Computed values

| Crystal | Space group | System | Method | Remark | Result |
|---|---|---|---|---|---|
| YScAgZn | F-43m | (1 1 0) surface plane, 9.8 Å film | GGA-PBEsol | - | density of states within about 0.2 eV of the Fermi level 0.877 states/eV per atom |
| HfNbN2 | Pbcm | (1 0 0) surface plane, 12.2 Å film | r²SCAN | - | density of states within about 0.2 eV of the Fermi level 0.427 states/eV per atom |
| PuRu | Pm-3m | - | mBEEF | doubtful | density of states within about 0.2 eV of the Fermi level 2.310 states/eV per atom; mean Fermi velocity 1.888 10⁵ m/s; spin polarisation near the Fermi level 76.30 %; largest spin moment on one atom 5.101 μB |
| Pd6Zn2B | - | (111) film, about 9 Å thick (on the ordered crystal's own axes), with Rh for the outermost Pd | r²SCAN | - | density of states within about 0.2 eV of the Fermi level 0.897 states/eV per atom |